When an interstitial vanadium atom in Si-I (charge +1, spin 2, about D2d symmetry, nucleus: Si with 4 Si at 2.35 to 2.36 Å, 4.52 Å from the atom with the most spin, mean of 8 alike) is calculated with HSE06 (remark: the ground state is unsure; the isotropic part lacks core polarization), the isotropic part of the ²⁹Si hyperfine tensor is -3.44 MHz and the anisotropic HF interaction constant b for ²⁹Si (defined by A∥ = a + 2b) is -0.13 MHz.